## TlDyS2 (R-3m)
r2SCAN+rVV10 results
ratio of bulk to shear moduli (K/G): 1.75
longitudinal sound velocity: 3.68 km/s
transverse sound velocity: 2.10 km/s
average elastic wave velocity vm: 2.33 km/s
Debye temperature: 235 K
κ_min: 0.50 W/m·K

## Ag2InGaO4 (P-3m1)
r2SCAN meta-GGA results
ratio of bulk to shear moduli (K/G): 3.92
longitudinal sound velocity: 5.08 km/s
transverse sound velocity: 2.22 km/s
average elastic wave velocity vm: 2.50 km/s
Debye temperature: 314 K
κ_min: 0.94 W/m·K

## SnAs2Se4 (R-3m)
r2SCAN+rVV10 results
ratio of bulk to shear moduli (K/G): 1.66
longitudinal sound velocity: 3.62 km/s
transverse sound velocity: 2.09 km/s
average elastic wave velocity vm: 2.32 km/s
Debye temperature: 240 K
κ_min: 0.52 W/m·K

## CsTiI3 (C2/c)
r2SCAN+U+rVV10 results
ratio of bulk to shear moduli (K/G): 2.79
longitudinal sound velocity: 2.22 km/s
transverse sound velocity: 1.09 km/s
average elastic wave velocity vm: 1.23 km/s
Debye temperature: 107 K
κ_min: 0.21 W/m·K